First-principles data

With transition-state theory on optB88-vdW//r2SCAN+rVV10, we obtain for the reaction N-H* + MoO2Cl2 → N-MoO2Cl* + HCl at a full inhibitor layer of benzotriazole (bound by benzotriazole + NH2* → C6H4N3* + NH3; 3.4 per nm²), less one molecule per cell, on amorphous Si3N4, surface groups: 4.3 NH2/nm² + 4.3 NH/nm² (1.16 nm² supercell, gas pressure 10 Pa) (remark: not checked against measurements; its edge-sharing tetrahedra may be unusually reactive; one patch of a glass that a learned potential made; the slab has a lower form; with estimated vibrations) a log10(r_net / s⁻¹) per site at 250 °C, competing reactions neglected of -3.6, a log10(r_net / s⁻¹) per site at 400 °C, competing reactions neglected of -2.9 and a log10(r_net / s⁻¹) per site at 550 °C, competing reactions neglected of -2.4.